Computed values

[a mean-field microkinetic model on rev-vdW-DF2 (worse than guessing on published processes)] thermal ALD of Co on Co(0001) from Co[CH3C(NCH3)2]2, then H₂O, doses: 10 Pa for 2 s then 100 Pa for 10 s, with 5 s purges, Me-amd: N,N'-dimethylacetamidinate (remark: this model missed its lab check; may miss an oxide, with no Hubbard U; the model has no sink for the precursor's carbon, so any that stays limits growth; no sign that the precursor is stable; saturation is unsure, as dense layers rebuild the surface; rests on which adsorbates are assumed to crowd each other; the precursor may go on decomposing, so the real window may end far lower; the film may be impure): ALD process window, max. temperature (50–400 °C scanned) = 400 °C
[a mean-field microkinetic model on r²SCAN+rVV10//rev-vdW-DF2 (worse than guessing on published processes)] thermal ALD of Ru on Ru(101̄1) using Ru(p-cymene)(CHD) and O₂, doses: 10 Pa for 2 s then 100 Pa for 10 s, with 5 s purges, chd: 1,3-cyclohexadiene, cymene: p-cymene (remark: this model missed its lab check; the model has no sink for the precursor's carbon, so any that stays limits growth; no sign that the precursor is stable; saturation is unsure, as dense layers rebuild the surface): ALD process window, max. temperature (50–400 °C scanned) = 400 °C
[a mean-field microkinetic model on optB88-vdW//rev-vdW-DF2 (worse than guessing on published processes)] thermal ALD TiSi₂ from Ti(C₆H₆)₂ + SiH₄ + H₂ (in that order) on Si/Ti-terminated C54-TiSi₂(131), a < b < c convention, doses: 10 Pa for 2 s then 100 Pa for 10 s then 100 Pa for 10 s, with 5 s purges (remark: this model missed its lab check; the model has no sink for the precursor's carbon, so any that stays limits growth; no sign that the precursor is stable; saturation is unsure, as dense layers rebuild the surface): ALD process window, max. temperature (50–400 °C scanned) = 400 °C
[a mean-field microkinetic model on rev-vdW-DF2 (worse than guessing on published processes)] AB-type thermal ALD process for Rh on Rh(100) (A = Rh(cod)Cp, B = H₂O), doses: 10 Pa for 2 s then 100 Pa for 10 s, with 5 s purges, cod: 1,5-cyclooctadiene (remark: this model missed its lab check; the model has no sink for the precursor's carbon, so any that stays limits growth; no sign that the precursor is stable; saturation is unsure, as dense layers rebuild the surface; rests on which adsorbates are assumed to crowd each other; the precursor may go on decomposing, so the real window may end far lower; the film may be impure): ALD process window, max. temperature (50–400 °C scanned) = 400 °C
[a mean-field microkinetic model on r²SCAN+rVV10//rev-vdW-DF2 (worse than guessing on published processes)] Ni grown by thermal ALD on Ni(111) from Ni(dmap)2/NH₃, doses: 10 Pa for 2 s then 100 Pa for 10 s, with 5 s purges, dmap: 1-dimethylamino-2-propoxide (remark: this model missed its lab check; the model has no sink for the precursor's carbon, so any that stays limits growth; no sign that the precursor is stable; saturation is unsure, as dense layers rebuild the surface): ALD process window, max. temperature (50–400 °C scanned) = 400 °C
[a mean-field microkinetic model on rev-vdW-DF2 (worse than guessing on published processes)] (EtCp)Ir(CHD)/NH₃ thermal ALD process for Ir on Ir(211), doses: 10 Pa for 2 s then 100 Pa for 10 s, with 5 s purges, chd: 1,3-cyclohexadiene (remark: this model missed its lab check; every site acts as a step edge in the model; the precursor already loosens a ligand as it lands; the model has no sink for the precursor's carbon, so any that stays limits growth; no sign that the precursor is stable; rests on which adsorbates are assumed to crowd each other; the precursor may go on decomposing, so the real window may end far lower; the film may be impure; by-products leave only because the model's crowding weakens their binding): ALD process window, max. temperature (50–400 °C scanned) = 400 °C
[a mean-field microkinetic model on rev-vdW-DF2 (worse than guessing on published processes)] thermal ALD of NiSi₂ on Si-terminated NiSi₂(111) using Ni(CH₂CHCH₂)₂ and then SiH₃N(CH₃)₂, doses: 10 Pa for 2 s then 100 Pa for 10 s, with 5 s purges (remark: this model missed its lab check; growth from the precursor alone may be false; the model has no sink for the precursor's carbon, so any that stays limits growth; no sign that the precursor is stable; saturation is unsure, as dense layers rebuild the surface; a dose's limit may be the assumed depth at some temperatures): ALD process window, max. temperature (50–400 °C scanned) = 150 °C
[a mean-field microkinetic model on rev-vdW-DF2 (worse than guessing on published processes)] thermal ALD of Cu on Cu(111) from Cu(hfac)2, then O3, then H2, doses: 10 Pa for 2 s then 100 Pa for 10 s then 100 Pa for 10 s, with 5 s purges, hfac: hexafluoroacetylacetonate (remark: this model missed its lab check; the precursor already loosens a ligand as it lands; the model has no sink for the precursor's carbon, so any that stays limits growth; no sign that the precursor is stable; saturation is unsure, as dense layers rebuild the surface; rests on which adsorbates are assumed to crowd each other; the precursor may go on decomposing, so the real window may end far lower; the film may be impure): ALD process window, max. temperature (50–400 °C scanned) = 400 °C